Computed values

inverse spinel Zn2SnO4 in Imma by PET-OMAD-S (machine-learned potential) => volume 11.6 Å³ per atom
FeCo3 in Pm-3m by PET-OMat-S (machine-learned potential) => longitudinal speed of sound in a polycrystal 5.705 km/s, transverse speed of sound in a polycrystal 2.952 km/s, elastic Debye temperature 441.5 K